Calculated properties

LAK with a full core hole on r2SCAN geometries run on InGaZnO4 (amorphous, quench rate = 3 K/ps), O atom (neighbours Ga at 1.77 Å (which has 3 O), Zn at 1.96 Å (4 O), In at 2.19 Å (5 O); 3.48 Å from the defect) at an O vacancy (charge +2; the missing O was bonded to 1 Ga and 2 Zn; nearest metals Zn at 2.2 Å, Ga at 2.7 Å, Zn at 2.8 Å, Zn at 3.0 Å and Ga at 3.5 Å), 1 eV broadening, energy scale calibrated to ZnO's measured peak (remark: not checked against measurements; a learned potential made the glass; includes a lasting rearrangement of the glass) finished: O K-edge absorption cross section at the 1st of 5 peaks = 1.03 Mb, O K-edge XAS peak cross-section (peak 2 of 5) = 0.64 Mb, O K-edge XANES intensity at the top of peak 3 of 5 (as a cross section) = 0.71 Mb, σ_abs at the 4th of 5 O K-edge maxima = 0.74 Mb, σ_abs at the 5th of 5 O K-edge maxima = 0.44 Mb